Simulation summary

formula, case, functional, remark, change in adsorption energy from the clean surface (positive if weaker) [eV]
Mo((CH3)3CN)2(N(CH3)2)2 adsorbed on Mo(321) precovered with 5.4 CO per nm², simulation cell of 1.67 nm² in the surface plane, r2SCAN+rVV10//rev-vdW-DF2, the same calculation in rev-vdW-DF2 missed its lab check on clean surfaces; an adsorbed state may be short-lived, 1.54
OH adsorbed on Rh(211) precovered with 1.7 (EtCp) per nm², 1.78 nm² cell, optB88-vdW//rev-vdW-DF2, the same calculation in rev-vdW-DF2 missed its lab check on clean surfaces; the clean surface's cell may differ in width, 0.00
RuF5 on the (0001) surface of ruthenium precovered with 9.8 oxygen atoms per nm², simulation cell of 1.02 nm² in the surface plane, r2SCAN+rVV10//rev-vdW-DF2, the same calculation in rev-vdW-DF2 missed its lab check on clean surfaces; it binds differently on the clean surface, 2.30
"SiH2I2(ads) on (Ni,Si)-terminated NiSi(111) with PF3(ads) already present at 2.6 nm⁻²", simulation cell of 1.16 nm² in the surface plane, optB88-vdW//rev-vdW-DF2, the same calculation in rev-vdW-DF2 missed its lab check on clean surfaces; it may split as it lands; an adsorbed state may be short-lived, 0.17
atomic H adsorbed on Co/Si-terminated CoSi(100) precovered with 2.6 acac per nm², "1.56 nm² cell, acac: acetylacetonate", RPBE//rev-vdW-DF2, the same calculation in rev-vdW-DF2 missed its lab check on clean surfaces; the clean surface's cell may differ in width, 0.13
SiH3SiH2SiH2 adsorbed on Ni-terminated δ-Ni2Si(100) (axes b < a < c) precovered with 13.4 Si per nm², 1.05 nm² cell, optB88-vdW//rev-vdW-DF2, the same calculation in rev-vdW-DF2 missed its lab check on clean surfaces; the surface itself rearranges; an adsorbate has partly split, 2.17
atomic hydrogen adsorbed on the Ir(211) surface with 1.6 preadsorbed acetylacetonate ligands per nm², "1.82 nm² cell, acac: acetylacetonate", r2SCAN+rVV10//rev-vdW-DF2, the same calculation in rev-vdW-DF2 missed its lab check on clean surfaces; the layer has a lower arrangement that the search missed; the search may have missed a lower arrangement of the layer; the clean surface's cell may differ in width, 0.03
"SiHI2 on the CH3O-modified NbSi2(10-12) slab (silicon termination, initial CH3O surface density 7.8 per nm²)", simulation cell of 1.53 nm² in the surface plane, optB88-vdW//rev-vdW-DF2, "the same calculation in rev-vdW-DF2 missed its lab check on clean surfaces; the surface itself rearranges; includes a transfer of charge that depends on the cell, and is probably overstated; an adsorbed state may be short-lived; it binds differently on the clean surface", 1.19
atomic H adsorbed on Al-terminated θ-CuAl2(001) precovered with 2.2 dmap per nm², "1.83 nm² cell, dmap: 1-dimethylamino-2-propoxide", RPBE//rev-vdW-DF2, the same calculation in rev-vdW-DF2 missed its lab check on clean surfaces; the surface itself rearranges; the clean surface's cell may differ in width, -0.16
CoH(PF3)4 on the Si-terminated (111) surface of CoSi2 precovered with 6.1 Co/nm², simulation cell of 1.49 nm² in the surface plane, optB88-vdW//rev-vdW-DF2, the same calculation in rev-vdW-DF2 missed its lab check on clean surfaces; an adsorbed state may be short-lived; it binds differently on the clean surface, -0.49
SiH2Cl adsorbed on Si-terminated C54-TiSi2(111) precovered with 1.7 C6H6 per nm², 1.82 nm² cell, rev-vdW-DF2, this method missed its lab check on clean surfaces; the clean surface's cell may differ in width, -0.20